MACE-MPA-0 (machine-learned potential) gives the point defect Nb_Ir in rhombohedral Ca4IrO6 (R-3c, No. 167) (1 in 4) a ΔE_sub of -5.93 eV.
vdW-DF2 gives Zr8CN2 (C2/m) a calculated band gap of 0.00 eV.
r²SCAN+SOC predicts that monoclinic Sr2TaN3(001) (C2/c, No. 15) (18.7 Å film) has an ionisation energy of 4.09 eV.
r²SCAN+SOC predicts that tetragonal VWGeSi3(110) (P4mm, No. 99) (11.3 Å film) (remark: doubtful: it includes the strain energy of another functional's geometry) has a surface formation energy of 2.16 J m⁻².
SCAN+rVV10 gives the point defect Si_Ge in tetragonal ordered BeSn0.5Ge0.5As2 (I-4, No. 82) (1 in 4) (remark: doubtful: it includes the strain energy of another functional's geometry) a ΔE_sub of -0.17 eV.
GGA-PBEsol gives the point defect Va_La^0 (next to 9 Te) in tetragonal La4BiTe7 (P-4m2, No. 115) (24-atom cell, from the pure elements) an energy of formation of 5.52 eV.
r²SCAN gives a neutral Ga vacancy (5-fold site) in LaRhGa6 (P4/mmm) (32-atom cell, from the pure elements) an energy of formation of 1.14 eV.
WC gives monoclinic PbSnS2(010) (C2/m, No. 12) (12.3 Å film) (remark: doubtful: it includes the strain energy of another functional's geometry) a surface formation energy of 0.50 J m⁻².
HSE06+D3 predicts that monoclinic InBiS (C2/m, No. 12) has a unit-cell parameter a of 12.65 Å, a unit-cell parameter b of 4.076 Å, a unit-cell edge length c of 8.011 Å, a calculated density of 6.334 g/cm^3, an avg. NN distance rNN of 2.659 Å and a β (conventional cell) of 115.4 °.
HSE gives the point defect Y_Ti in baddeleyite TiO2 (25% Y) (remark: doubtful) a calculated largest Eg near the Fermi energy of 2.433 eV. In the lab, undoped TiO2 (tetragonal) shows a band gap of 3.1 eV.
GGA-PBEsol gives In5CN4 (I4/m) a power reflection coefficient at 589 nm of 22.86 %, a real refractive index (589 nm) of 2.702, an extinction coefficient at 589 nm of 0.554, a real refractive index (193 nm) of 1.396 and an extinction coefficient at 193 nm of 2.053.
HSEsol predicts that a freestanding sheet of monoclinic AuPS2 (Pm, No. 6) (1 layer) has a calculated minimum direct band gap of 1.767 eV.